PBE predicts that ordered Ta₀.₂₅Nb₀.₇₅N [Pmm2] has a lattice parameter along the a axis of 2.980 Å, a unit-cell parameter b of 5.580 Å, a lattice parameter c of 5.161 Å, a ρ of 9.979 g/cm³, an average distance from each atom to its closest neighbor of 2.209 Å and a shortest Nb–neighbor distance in the first coordination shell of 2.210 Å.